First-principles data

According to r2SCAN+rVV10, YSnI (P4/nmm, #129) has a net magnetization of 0.00 μB per atom.